DFT results

GaV2N (R-3m, #166); r2SCAN; lowest optical phonon at the zone centre (negative if imaginary): 120.6 cm⁻¹; resistivity from phonons at 300 K (in the basal plane): 37.75 μΩ cm; resistivity from phonons at 300 K (along c): 36.65 μΩ cm; electron-phonon coupling constant λ: 0.878; electrons' mean free path at 300 K: 2.080 nm